Computed values

Calculations on vacancy-compensated Si-doped AlN in the layered hexagonal phase, kept flat, with 6.25% Si and 2.08% vacancies per cation site (clamped to the wurtzite phase's (0001) plane at -2% biaxial strain, one quasi-random Al44Si3N48 cell) with r2SCAN+rVV10 yield a mean Bader charge of Al of 2.52 e, a mean Bader charge of Si of 3.21 e and a mean Bader charge of N of -2.52 e.